Computed values

When B3N4Sb [#8] is calculated with rev-vdW-DF2 (remark: without LO-TO splitting), the highest-frequency Γ mode without LO–TO splitting is 1371 cm-1.
We ran r²SCAN on F3In [#167] ((0001) biaxial strain, ε = -1%) (remark: doubtful: the pseudopotential, basis or grid may have caused an error) and found that its energy relative to the unstrained structure is 0.685 meV atom⁻¹ and its average in-plane stress (tensile positive) is -0.234 GPa.